{"compound": "OH-terminated α-cristobalite SiO2(101) bearing 4.9 single Si–OH groups per square nanometer", "system": "surface O atom (bonded to Si, and to Si of the adsorbate; 0.4 Å below the adsorbate-free surface's top heavy atom) beside the adsorbed product of the step O-Si(nPr)(OMe)2* + H2O → O-Si(nPr)(OH)(OMe)* + MeOH (earlier: Si(nPr)(OMe)3 binds at O-H and loses OMe as MeOH), coverage 0.61 per nm²", "method": "HSE06 ΔSCF on r2SCAN+rVV10 geometries", "remark": "its lab check passed, but had no case like this; the product may have lower forms", "O 1s XPS peak position on a binding-energy scale zeroed at the adsorbate-free surface's vacuum level and calibrated with one measured line [eV]": 537.73, "binding energy offset of the oxygen 1s photoemission peak from the substrate's own peak [eV]": -0.22}
{"compound": "gaseous B(SiH3)", "system": "name: (silyl)boron", "method": "CCSD(T)//ωB97X-D3(BJ)", "remark": "not checked against measurements; a structure keeps a stray imaginary mode", "ionization energy without geometry relaxation [eV]": 8.50, "adiabatic ionization potential [eV]": 8.28, "EA_vert [eV]": 0.72, "AEA [eV]": 0.89}
{"compound": "antipolar orthorhombic Pbca ZrO2 with cation fractions of 12.5% lutetium and 12.5% tantalum", "system": "stress-free, one quasi-random Zr24Lu4Ta4O64 cell", "method": "r2SCAN+rVV10", "cell volume divided by the number of cation sites [Å3]": 33.57}
{"compound": "gas-phase ion-pair formation e⁻ + tmeda → CH2NMe2⁺ + CH2NMe2⁻ + e⁻", "system": "parent molecule: tetramethylethylenediamine", "method": "ωB97M-V//ωB97X-D3(BJ)", "remark": "not checked against measurements", "thermochemical onset at 0 K [eV]": 8.81}
{"compound": "Pca2_1 ZrO2 (101) slab in vacuum (8 cation layers)", "system": "polar axis c, with 1 × (O replaced by NH) on each face per 37 Å² cell", "method": "LDA on r2SCAN+rVV10 geometries", "remark": "not checked against measurements; includes the effect of the field from its faces' net charge; it may have no barrier to the lower form; only metastable", "excess energy normalised to surface area, averaged over both sides, taking the crystal and free NH3 and H2O at 0 K as zero [J m-2]": 2.421, "E_form referenced to monoclinic P21/c bulk and free molecular NH3 and H2O at 0 K [meV per cation]": 740.5, "E(products) − E(reactants) per O replaced by NH when the bare slab reacts with NH3 and liberates H2O [eV]": 0.921}
{"compound": "gas-phase dissociative ionization e⁻ + WCpH2 → WCpH + H⁺ + 2 e⁻", "method": "CCSD(T)//ωB97X-D3(BJ)", "remark": "not checked against measurements; a ground state's spin is unsure", "thermochemical onset at 0 K [eV]": 16.56}
{"compound": "the gas-phase dissociative electron attachment e⁻ + AlCl3(PH3) → AlCl2(PH3)⁻ (as loosely held pieces) + Cl", "method": "PBE0-D3(BJ)//ωB97X-D3(BJ)", "remark": "not checked against measurements", "thermochemical onset at 0 K [eV]": 3.28}
{"compound": "the aqueous conversion of [Zn(C3H6NO2)(H2O)4]⁺ (octahedral, singlet, ligand bound by 1 amine N and 1 carboxyl O) to [Zn(C3H6NO2)(H2O)3]⁺ (trigonal bipyramidal, singlet, ligand bound by 1 amine N and 1 carboxyl O)", "system": "balanced by liquid water; ligand, in any protonation state: β-alaninate", "method": "r2SCAN-D4/SMD//B3LYP-D4 with no outer waters", "remark": "not checked against measurements", "ΔG° at 25 °C [kJ mol⁻¹]": 9.3}
{"compound": "anatase TiO2", "space_group": "I41/amd", "system": "Al on Ti's site next to N on O's site, in its lowest form at each charge", "method": "HSE06", "remark": "an unsure charge correction; the supercell may bias an open shell's anisotropy; not checked against measurements", "shift of the defect formation energy on +1.5% hydrostatic volume change, q = +1, Fermi level pinned at the valence band maximum [meV]": -171, "change in defect formation energy at +1% strain under uniaxial stress along [100] for charge state +1, most favorable orientation, Fermi level at the VBM [meV]": -73}
{"compound": "pristine Pd(111)", "system": "O atom (in ClMoO2; bonded to Mo, and to Pd of the surface) of the adsorbed product of the step MoO2Cl2 → MoO2Cl* + Cl*, coverage 0.95 per nm²", "method": "RPBE ΔSCF on r2SCAN+rVV10 geometries", "remark": "its lab check passed, but had no case like this; the product may have lower forms", "binding energy E_b of the oxygen 1s level with respect to the Fermi energy after calibration to one experimental line [eV]": 529.74}
{"compound": "wurtzite AlN with Ca on 16.7% of the cation sites and Hf on 16.7% of the cation sites", "system": "(0001) film at +1% biaxial strain, one quasi-random Al32Ca8Hf8N48 cell", "method": "r2SCAN+rVV10", "remark": "not checked against measurements", "static dielectric constant perpendicular to c at fixed strain": 9.80, "static dielectric constant along c at fixed strain": 12.84}
{"compound": "IrSi", "space_group": "Pnma", "system": "0.2 at.% excess Si", "method": "r2SCAN + transition-state theory with r2SCAN vibrations", "remark": "this method missed its lab check on diffusion in compounds; the perfect crystal would probably distort at 0 K; a lower path may exist; the crystal distorts easily, so it may depend on the cell; may not be converged with the cell's size", "Arrhenius activation energy of the a-axis mass-transport diffusion coefficient of complete formula units (not a tracer coefficient) at 300 °C [eV]": 3.16, "log10 D_a of whole formula units (D_a in cm²/s, net transport along a, not tracer) at 100 °C": -45.8, "log10 D_a of whole formula units (D_a in cm²/s, net transport along a, not tracer) at 300 °C": -30.9, "log10 D_a of whole formula units (D_a in cm²/s, net transport along a, not tracer) at 400 °C": -26.7, "pre-exponential factor of the net-transport (non-tracer) diffusion coefficient of whole formula units along the a axis [cm²/s]": 0.0008, "ΔV* for diffusion of whole formula units ∥ a (net transport, not tracer) [atomic volumes]": 0.74}
{"compound": "Si", "space_group": "Fd-3m", "system": "S on an interstitial site at the 90° Lomer dislocation, Burgers vector 1/2⟨110⟩, line along ⟨110⟩, glide plane (001), core structure: 5/7 ring, one defect per 15.4 Å of line", "method": "r²SCAN", "remark": "the crystal between the cell's cores is strongly sheared", "shortest interatomic distance to S at the core in charge state 0 [Å]": 2.13, "q_Löwdin(S) at the dislocation core, defect charge q = 0 [e]": -0.28, "core-centre distance of the minimum-energy site, charge 0 [Å]": 1.7, "Voronoi excess volume, before segregation, of its most favourable core site at charge 0 [%]": 9.0}
{"compound": "interstitial H in amorphous Ga-Zn oxide (Ga:Zn = 1:1)", "system": "charge -1, with H bonded to Zn at 1.58 Å, Zn at 1.80 Å, and 2.59 Å from the nearest O", "method": "r²SCAN", "remark": "a learned potential made the glass; this method's wavenumbers just missed their lab check", "highest harmonic vibrational frequency of H [cm^-1]": 1743, "H Bader charge [e]": -0.42}
{"compound": "fragmentation of an isolated SnCl2(AsH3) molecule into SnCl2⁻ and AsH3 upon electron attachment", "method": "ωB97M-V//ωB97X-D3(BJ)", "remark": "not checked against measurements", "thermochemical onset at 0 K [eV]": -1.28}
{"compound": "amorphous Ta2O5 with 4.7 OH/nm²", "system": "tricarbonyl(trimethylenemethane)ruthenium adsorbed on a full inhibitor layer of bis(dimethylamino)dimethylsilane (bound by SiMe2(NMe2)2 + H* → SiC4H12N* + C2H7N; 3.1 per nm²), less one molecule per cell,, 1.27 nm² cell, gas at 10 Pa", "method": "transition-state theory on optB88-vdW//r2SCAN+rVV10", "remark": "not checked against measurements; one patch of a glass that a learned potential made; the slab has a lower form; with estimated vibrations", "log10(equilibrium coverage) of the molecularly adsorbed species at 250 °C, as a fraction of sites and with reactions neglected": -7.8}
{"compound": "ligand-loss step Ni(cyclo[C(CHCH3)CHCHCHCH])(ad) → cyclo[C(CHCH3)CHCHCHCH](ad) + Ni(ad) on the Al/Ni-terminated (110) facet of NiAl", "method": "optB88-vdW//rev-vdW-DF2", "remark": "this method puts whole depositions too far uphill", "reaction energy relative to isolated adsorbed species, without coadsorbate interactions [eV]": 1.11}
{"compound": "NH3 adsorbed on the Rh(111) surface", "method": "detailed balance with unit sticking on rev-vdW-DF2", "remark": "this method missed its lab check on binding energies", "log10 of the rate constant for desorption in s⁻¹ at 200 °C": 4.3, "log10 of the rate constant for desorption in s⁻¹ at 300 °C": 6.2, "log10 of the rate constant for desorption in s⁻¹ at 400 °C": 7.5}
{"compound": "wurtzite AlN with Sc on 16.7% of the cation sites", "system": "(0001) film at 0% biaxial strain, one quasi-random Al40Sc8N48 cell, uniform polarization reversal through the layered hexagonal structure", "method": "PBEsol", "P_sp (half the switching charge along c) [μC/cm²]": 122.3}
{"compound": "the aqueous equilibrium [Hf(OH)4(H2O)2] + NO3⁻ + H⁺ ⇌ [Hf(NO3)(OH)3(H2O)3]", "system": "ligand, in any protonation state: nitrate", "method": "PBE0-D3(BJ)/SMD//B3LYP-D4 with 12 explicit outer waters", "remark": "not checked against measurements, and ωB97M-V/SMD's mean absolute error on binding constants is 1.8 log units", "log K at 25 °C": 1.8}
{"compound": "monoclinic HfO2", "system": "S on the O site, charge +2, on the O site with 3 Hf at 2.04 to 2.14 Å", "method": "r²SCAN", "remark": "such values missed their lab check, which had only other elements; the frozen core may make Hf's shifts 10 to 20% too large", "initial-state ΔE_B(Hf 4f), defective minus perfect crystal, for a single atom 2.3 Å from the defect centre (lower signed value of 2 site types there) [eV]": 0.45, "initial-state Hf 4f core-level shift (CLS, binding-energy scale) from pristine bulk for one atom in the shell 2.3 Å from the defect center, higher in value of the shell's 2 site classes [eV]": 0.56, "initial-state shift in Hf 4f core-electron binding energy (ΔCEBE) from its perfect-crystal value, for a single atom 2.8 Å from the defect center [eV]": 0.56, "initial-state shift in Hf 4f core-electron binding energy (ΔCEBE) from its perfect-crystal value, for a single atom 3.2 Å from the defect center [eV]": 0.55}
{"compound": "a-InGaZnO (In:Ga:Zn = 2:1:3)", "system": "O atom (of a hydroxyl; neighbours Zn at 2.23 Å (which has 4 O), Zn at 2.28 Å (5 O), In at 2.35 Å (6 O), In at 2.44 Å (6 O); H at 0.974 Å; 0.97 Å from the defect) at interstitial H (charge -1; as a hydroxyl; nearest metals Zn at 2.5 Å, Zn at 2.6 Å, In at 2.7 Å, In at 2.9 Å and Zn at 2.9 Å)", "method": "LAK ΔSCF on r2SCAN geometries", "remark": "a learned potential made the glass; it may ionize in a larger cell; metals trap two of the electrons, and in HSE06 such forms are almost never as stable as charge +1; without the cell's charged background, about 0.2 eV higher per unit of positive charge", "O 1s binding energy relative to the average for oxygen in the defect-free film [eV]": 1.37}
{"compound": "H_i in a-In-Ga-O (In:Ga = 1:1)", "system": "charge -1, as a hydroxyl whose O is bonded to Ga at 1.99 Å, In at 2.14 Å, with the next O 2.28 Å from H", "method": "r²SCAN", "remark": "a learned potential made the glass; this method's wavenumbers just missed their lab check", "harmonic O-H stretching frequency [cm^-1]": 3745, "O-H bond length [Å]": 0.964, "H Bader charge [e]": 0.56}
{"compound": "amorphous Al2O3 with 7.2 OH per nm²", "system": "inhibitor layer of octylphosphonic acid (bound by OctPO3H2 → OctPO3H2*), 1.11 nm² cell", "method": "rev-vdW-DF2//r2SCAN+rVV10", "remark": "r2SCAN+rVV10 missed its lab check on layers' densities and losses; one patch of a glass that a learned potential made; some protons have moved; the slab has a lower form", "differential reaction energy per molecule between coverages of 0 and 0.9 nm⁻² [eV]": -2.44, "differential reaction energy per molecule between coverages of 0.9 and 1.8 nm⁻² [eV]": -2.28, "differential reaction energy per molecule between coverages of 1.8 and 2.7 nm⁻² [eV]": -1.71, "differential reaction energy per molecule between coverages of 2.7 and 3.6 nm⁻² [eV]": -2.32, "differential reaction energy per molecule between coverages of 3.6 and 4.5 nm⁻² [eV]": -1.74, "differential reaction energy per molecule between coverages of 4.5 and 5.4 nm⁻² [eV]": -0.25}